| formula | symmetry | theory | result |
|---|---|---|---|
| Zr5GeSb3 | P63/mcm | r²SCAN | formation energy from the elements -0.89 eV/atom |
| Hf2BTe | R-3m | r²SCAN | modulus of the boron nuclear quadrupole coupling e²Qq/h 0.094 MHz; highest nuclear quadrupole resonance frequency of boron 0.047 MHz; main component V_zz of the EFG tensor at Te 9.45 ×10²¹ V/m²; EFG asymmetry parameter η at the Te site 0.00 |